Computed values

Crystal	Symmetry	Case	Functional	Result
Nb₄Mn₆CoSi	P3̄m1	double counting: fixed, bands: pbesol, kelvin: 600	PBEsol+DMFT at 600 K with a fixed double counting, paramagnetic	paramagnetic DMFT band gap 0.0 eV; DMFT mass enhancement 1/Z 1.48; γ per formula unit (DMFT) 50.8 mJ/(mol K²); largest screened local moment along one axis from paramagnetic DMFT 0.56 μ_B; largest single-axis instantaneous local moment from dynamical mean-field theory 2.07 μ_B
nickel(II) thiocyanate	C2/m	-	spin-polarised G0W0 from HSE06	E(lowest unoccupied d) − E_CBM (G₀W₀/HSE06) 0.00 eV